First-principles data

When an O atom (neighbours Zn at 1.93 Å (which has 4 O), In at 2.06 Å (5 O), In at 2.13 Å (6 O)) in melt-quenched amorphous InGaZnO₄ (quench rate 270 K/ps) (defect-free, melt-quenched sample 6, broadened by 1 eV, energy scale aligned to the experimental peak of ZnO) is calculated with r2SCAN with a full core hole (remark: not checked against measurements; a learned potential made the glass), the absolute height of the 1st of 2 peaks in the oxygen K-edge absorption spectrum is 0.94 Mb and the O K-edge absorption cross section at the 2nd of 2 peaks is 0.71 Mb.
We ran HISS on an N dangling bond (backed by three Ga) with S in place of the N near the interface of Si3N4 on the polar faces of GaN (1.0 Å into the GaN from interface 2, the N face, (000-1), of GaN against Si3N4) (remark: one site in one model; not checked against measurements) and found that its passivation reaction energy (negative if exothermic) exchanging atoms with orthorhombic S8 and N2 molecules (Fermi level at mid-gap of GaN) is -1.40 eV.
We ran r2SCAN+rVV10 on monoclinic (P21/c) HfO2 with Sr on 6.25% of the cation sites and W on 6.25% of the cation sites (stress-free, one quasi-random Hf28Sr2W2O64 cell) and found that its angle between the a and c axes of the monoclinic cell (β) is 99.0 deg and its cell volume normalised by the number of cation sites is 34.68 Å3.
When the recoil ejection of O from the surface of reconstructed bare monoclinic HfO₂(001) (13.89 eV primary knock-on atom O, 2.13 Å deeper than the outermost atom, 4 O–Hf bonds to the slab, directed along the normal toward vacuum, 1.06 nm² cell, 0 K, one simulation) is calculated with r2SCAN molecular dynamics, the O kinetic energy perpendicular to the surface at 4.23 fs is 12.60 eV, the O kinetic energy perpendicular to the surface at 8.79 fs is 10.25 eV, the O kinetic energy perpendicular to the surface at 12.97 fs is 8.54 eV, the O kinetic energy perpendicular to the surface at 18.6 fs is 6.20 eV, the O kinetic energy perpendicular to the surface at 25.14 fs is 4.82 eV and the O kinetic energy perpendicular to the surface at 31.26 fs is 3.63 eV.
We ran r2SCAN meta-GGA on an O atom (bonded to 1 In and 3 Zn; 3.16 Å from the defect) at an O vacancy (charge 0; the missing O was bonded to 1 In and 3 Zn; nearest metals Zn at 1.6 Å, Zn at 2.1 Å, Zn at 2.3 Å, In at 2.6 Å and Zn at 3.3 Å) in a-InZnO (In:Zn = 1:5) (remark: not checked against measurements; a learned potential made the glass; with the core hole its sign may differ) and found that its initial-state O 1s core-level binding energy shift relative to the O average in the defect-free film is 0.15 eV and its defect-induced initial-state shift in the O 1s binding energy of the same atom is 0.18 eV.
When an Os-for-N substitution (OsN) in AlTi₂N in P6₃/mmc is calculated with optB86b-vdW on r2SCAN geometries (remark: not checked against measurements), the heat of solution of osmium (references: bulk Os, N₂) is 8.71 eV.
We ran RPBE on rescaled r2SCAN geometries on (100) cleavage through a layer of substitutional F on N sites in TiN in Fm3̄m (1 F per 4 primitive 2D cells (2.79 nm⁻²), neutral cell, cleavage plane between layers 2.12 Å apart, both faces expose Ti and N) (remark: not checked against measurements) and found that its change in relaxed work of separation per F atom (bulk-to-surface segregation energy, negative if embrittling) is -0.93 eV, its relative change in relaxed W_sep vs. the pure crystal is -19.9 % and its Griffith work of fracture after relaxation (both fracture surfaces together) is 1.637 J m-2.
When gaseous SiH(NHtBu)2 (name: bis(tert-butylamido)hydridosilicon) is calculated with binary-encounter-Bethe (BEB) theory on Hartree-Fock orbitals with an ωB97M-V threshold (remark: this method missed its lab check), the maximum total ionisation cross section by electron impact is 28.9 Å².
We ran DFT (PBEsol) on the band of the antisymmetric deformation of CH3 bonded to N (mixed with the umbrella of CH3 bonded to N; 12 modes per cell) at the reacting site after the step O-H* + Hf(NMe2)4 → O-Hf(NMe2)3* + HNMe2 on β-Si₃N₄(0001) functionalized with OH at 6.0/nm² and NH at 6.0/nm² (computational cell 1.5 nm² in area) (remark: not checked against measurements; the product may have lower forms) and found that its per-cell infrared absorption intensity for light polarized normal to the surface is 39 km/mol.
When an O atom (bonded to 1 Ga and 2 Zn; 3.32 Å from the defect) at an O vacancy holding two H (charge 0; as two H on metals; the missing O was bonded to 2 In and 1 Ga; nearest metals Ga at 2.0 Å, In at 2.0 Å, In at 2.2 Å, Ga at 3.2 Å and Ga at 3.4 Å) in amorphous indium gallium zinc oxide with an atomic ratio of In:Ga:Zn = 3:2:1 is calculated with r2SCAN meta-GGA (remark: not checked against measurements; a learned potential made the glass; with the core hole its sign may differ), the initial-state O 1s core-level binding energy shift relative to the O average in the defect-free film is -0.28 eV and the defect-induced initial-state shift in the O 1s binding energy of the same atom is -0.08 eV.
When an O atom (bonded to 2 In and 1 Zn; to 2 In and 2 Zn without the defect; 2.64 Å from the defect) at interstitial H (charge -1; as H on metal; nearest metals Zn at 1.7 Å, In at 2.0 Å, Zn at 2.7 Å, In at 2.8 Å and Zn at 2.9 Å) in a-InZnO (In:Zn = 1:2) is calculated with HSE06 on r2SCAN geometries (remark: such values missed their lab check; a learned potential made the glass; usually not the lowest form at this charge; includes a lasting rearrangement of the glass; the sign means little, as η is near 1), the electric quadrupole coupling constant C_Q of the O-17 nucleus is 4.45 MHz.
We ran r2SCAN meta-GGA on a free-standing 1.17 nm diameter [100] nanowire of AuAl2 in Fm-3m (36 atoms per repeat, as Al24Au12) (remark: this method missed its lab check on elements' work functions; partly reconstructed from the ideal cut) and found that its electron work function is 4.51 eV.
We ran r2SCAN meta-GGA on an O atom (neighbours Ga at 1.88 Å (which has 5 O), Ga at 1.90 Å (5 O), Ga at 1.97 Å (4 O); 2.43 Å from the defect) at interstitial H (charge -1; as H on metal; nearest metals Ga at 1.6 Å, Ga at 1.7 Å, Ga at 2.7 Å, Ga at 3.1 Å and Ga at 3.1 Å) in amorphous In-Ga oxide (In:Ga = 1:5) (remark: such values missed their lab check; a learned potential made the glass; usually not the lowest form at this charge) and found that its electric quadrupole coupling constant C_Q of the O-17 nucleus is 5.79 MHz and its η_Q is 0.42.
We ran rev-vdW-DF2 on the reaction Hf(NH3)Br3* → Hf(NH2)Br3* + H* on Hf/N-terminated HfN(100) (remark: this method puts whole depositions too far uphill) and found that its energy change of the surface reaction, each species adsorbed on its own is -1.70 eV.
When a surface Ta atom (bonded to 5 O, and to Br of the adsorbate; 1.9 Å below the adsorbate-free surface's top heavy atom) beside reacted HBr (split into Br (on Ta) and H (on O)) on amorphous Ta2O5 with 4.7 OH per nm² (coverage 0.79 per nm²) is calculated with PBEsol ΔSCF on r2SCAN+rVV10 geometries (remark: its lab check passed, but had no case like this; one small patch, and a learned potential made the glass; the surface is metastable, as it has a lower form; its calibration, in a metal, may not carry over; other products may be lower; less sure for a transition metal in a compound), the Ta 4f7/2 BE (vs. E_vac of the adsorbate-free surface, one-point calibration to experiment) is 30.47 eV.
We ran DD-r2SCAN on the Zn–O complex (Zn_Si–Oᵢ) in diamond cubic Si in Fd3̄m (μ_tot(q = 0) = 0 μB, μ_tot(q = -1) = 1 μB, q = 0 in a metastable atomic configuration) and found that its ΔQ (0/-1) is 3.73 amu^½ Å and its largest single-atom relaxation between charge states 0 and -1 is 0.30 Å.